Calculated properties

Lu2PbI2 in R-3m, -0.75% biaxial strain in the (0001) plane; HISS; calculated band gap 0.47 eV
SrCaSc4O8 in F-43m, +0.75% biaxial strain in the (110) plane; PET-OMat-S (machine-learned potential); energy relative to the unstrained cell 0.899 meV/atom; mean in-plane stress, positive in tension 1.499 GPa
CdBe$_{3}$Se$_{2}$Te$_{2}$ in R3m; r²SCAN; density 5.057 g/cm³; mean distance to the nearest neighbour 2.340 Å; lattice constant a 3.988 Å; lattice constant c 39.53 Å; mean distance from the Be site to its 4 nearest neighbours 2.396 Å
beryllium hydride BeH$_{2}$ in I$\bar{4}$2d, -3.6% uniaxial strain along [100]; optB86b-vdW; energy relative to the unstrained cell 2.188 meV/atom; uniaxial stress, positive in tension -2.140 GPa
SnGa$_{2}$Al$_{2}$Sb$_{2}$Te in C2; r²SCAN; hole mass (harmonic mean over directions) 0.196 m_e; highest zone-centre vibration of the computed cell 327.0 cm⁻¹; energy of mixing from Ga4SnSb2Te and Al4SnSb2Te in the I-42m structure 0.974 meV/atom
Ta2GeSi3 in P4/nmm; r²SCAN+D3(BJ)-ATM+SOC; density of states within about 0.4 eV of the Fermi level 0.256 states/eV per atom
Nd$_{3}$SiN in Pm$\bar{3}$m; MACE-MPA-0 (machine-learned potential); lowest optical phonon at the zone centre (negative if imaginary) 58.13 cm⁻¹
lithium tin bromide LiSnBr$_{3}$ in P2$_{1}$/m, +1.12% shear strain between [100] and [010]; GGA-PBEsol (remark: without LO-TO splitting); highest zone-center phonon 334 cm⁻¹
Mo-Ru-Al compound MoRu$_{3}$Al$_{2}$ in Cmmm; GGA-PBEsol; bulk modulus 248 GPa
cadmium mercury zinc telluride Cd$_{2}$HgZnTe$_{4}$ in P3m1; HSE; calculated band gap 0.98 eV
lanthanum yttrium lithium sulfide La$_{4}$YLiS$_{8}$ in I$\bar{4}$; GGA-PBEsol; elastic Debye temperature 321.1 K
Rb2Sb2STeSe2 in P1; r²SCAN+D3(BJ) (remark: doubtful: it includes the strain energy of another functional's geometry); formation energy -0.76 eV per atom
rubidium yttrium telluride RbYTe$_{2}$ in R3m; GGA-PBEsol (remark: without LO-TO splitting); highest zone-center phonon 182 cm⁻¹
Al-Co compound Al$_{3}$Co$_{2}$ in P$\bar{3}$m1; HSE (remark: without LO-TO splitting); highest zone-center phonon 385 cm⁻¹
Ag4Cl3Br in I-42m; r²SCAN-L; electron effective mass 0.30 electron masses
AlGa$_{2}$B$_{2}$P$_{5}$ in Cm; LDA; volume 16.0 Å³ per atom